Calculated properties

Task: estimate the PBE0-D3(BJ) result for gaseous [Au(iPr-fmd)]2 (iPr-fmd: N,N'-diisopropylformamidinato).
Answer: Au-N bond distance, center to ligand 2.031 Å, intrinsic atomic orbital charge on the central Au 0.38 e, atoms-in-molecules (AIM) charge of the central Au atom 0.34 e and intramolecular distance between the two central atoms 2.741 Å